r2SCAN+rVV10 gives the band of the bend of OH bonded to Si (mixed with the motion of the slab's own bonds; Si-O stretch of OH bonded to Si; the lower in wavenumber of 2 such; 2 modes per cell) at the reacting site before the step O-HfCl3* + O → O-HfOCl2* + Cl (earlier: HfCl4 binds at O-H and loses Cl as HCl) on α-cristobalite SiO2(101) with 4.9 single silanols per nm² (1.6 nm² cell) (remark: such values missed their lab check in r2SCAN+rVV10; less sure, as it couples to atoms that were held) a lowest harmonic frequency in the band of 858 cm⁻¹, a harmonic vibrational frequency of the band's highest mode of 870 cm⁻¹, a harmonic wavenumber ν̃ probed by a surface-normal electric field of 869 cm⁻¹ and an ω_harm (E ∥ surface) of 859 cm⁻¹.